{"formula": "surface-hydroxylated m-ZrO2(-111) (4.5 OH_br/nm²)", "case": "surface Zr atom (bonded to 6 O and H; 1.8 Å below the adsorbate-free surface's top heavy atom) beside intact adsorbed SiH2(NEt2)2, areal coverage of 0.75 per square nanometer", "xc": "r²SCAN on r²SCAN+rVV10 geometries", "remark": "a bond of the surface opens", "ground-state Bader charge of Zr [e]": 2.60, "final-state Bader charge of Zr, including the core-hole charge [e]": 2.63}